Calculated properties

pristine Mo(110), surface Mo atom (bonded to 10 Mo, and to O of the adsorbate; 0.1 Å above the adsorbate-free surface's top heavy atom; one of 5 alike) beside reacted MeSO3H (split into CH3OS (on Mo), O (on Mo) and OH (on Mo)), surface concentration Γ = 0.89 nm⁻²
functional: r2SCAN ΔSCF on r2SCAN+rVV10 geometries
remark: its lab check passed, but had no case like this; other products may be lower
Mo 3d5/2 XPS peak position on a Fermi-referenced binding-energy scale calibrated with one measured line: 227.93 eV
Mo 3d5/2 relative binding energy (substrate line set to zero): 0.03 eV
initial-state Mo 3d5/2 chemical shift referenced to the substrate signal: 0.18 eV
screening component of the substrate-referenced molybdenum 3d5/2 binding-energy shift: -0.15 eV